Computed values

[PBE0-D3(BJ)/SMD//B3LYP-D4] Ge-Ge bond of the germanium cluster model GeH2(OH)-GeH3 undergoing oxidation by H2O2 plus F⁻ in aqueous solution, microsolvated by 3 additional waters, 1 M etchant with its components preassociated, oxidation in a single step (remark: this method missed its lab check; ωB97M-V's barriers for Ge and SiGe are far above those from measured etch rates): Gibbs free energy barrier at 25 °C (largest rise from the reactants or any preceding minimum) = 116.7 kJ/mol, log10 of the Eyring rate constant per bond (s⁻¹) at 25 °C and 1 M preassociated etchant = -7.6